At the PBE+U level, Mn12Gd2As3P4 [P-6, No. 174] shows a total magnetic moment per atom of 0.5 μB/atom.
At the PBE+D3(BJ) level, SbVSe4 [P-6m2, No. 187] (+2% biaxial strain in the (0001) plane, other dimensions held) shows a total magnetic moment per atom of 0.2 μB/atom.